compound & space group & case & functional & result \\
\hline
MgZn3O4 & No. 31 & (110) face & r2SCAN+rVV10 & surface energy per unit area 1.37 J/m^2 \\
Ag4Ga & No. 87 & - & OFR2 & cell volume per atom 16.6 Å³ per atom \\
GdZnGa & No. 194 & - & DFT-r2SCAN & cell volume per atom 20.5 Å³ per atom \\
TaCo2B3 & No. 62 & - & DFT-r2SCAN & cell volume per atom 8.8 Å³ per atom \\